Calculated properties

[LAK + defect scattering theory] Cu2Al3 [P-3m1], C at a vacancy of Cu near Cu on Al's site, replacing one 1a Al atom (remark: not checked against measurements; may depend on the cell's size): residual resistivity in the dilute limit (averaged over directions) = 36.9 μΩ cm per at.%
[PBEsol + defect scattering theory] OsAl [Pm-3m, #221], carbon interstitial defect adjacent to a vacant osmium site (remark: not checked against measurements; spin-orbit coupling would change it): residual resistivity in the dilute limit = 11.1 μΩ cm per at.%
[LAK + defect scattering theory] Al (aluminium) [Fm-3m, #225], fluorine interstitial defect adjacent to an aluminum vacancy: residual resistivity in the dilute limit = 3.82 μΩ cm per at.%
[r2SCAN + defect scattering theory] Al6Re [Cmcm, #63], carbon interstitial defect adjacent to a vacant aluminum site, V_Al(8f) (remark: not checked against measurements; only the initial slope, as a whole at.% may add far less): residual resistivity in the dilute limit (averaged over directions) = 113 μΩ cm per at.%, residual resistivity in the dilute limit (along a) = 186 μΩ cm per at.%, residual resistivity in the dilute limit (along b) = 77.5 μΩ cm per at.%, residual resistivity in the dilute limit (along c) = 75.9 μΩ cm per at.%